Computed values

rev-vdW-DF2 with spin-orbit coupling run on HfS2 monolayer on a polar CuInP2Se6 monolayer, √3×√3 on 1×1 cells, rotated by 30°, the polar layer strained to fit, the polar layer's dipole away from HfS2, which lies on its side without the Cu (remark: not checked against measurements) finished: valence band discontinuity (Ev of HfS2 minus Ev of the polar layer) = -0.787 eV, valence band edge Ev of HfS2 referenced to the vacuum level beneath the polar layer = -6.032 eV, CBO (HfS2 CBM minus polar-layer CBM) = -0.609 eV, HfS2 CBM referenced to the vacuum level on the polar-layer side = -4.927 eV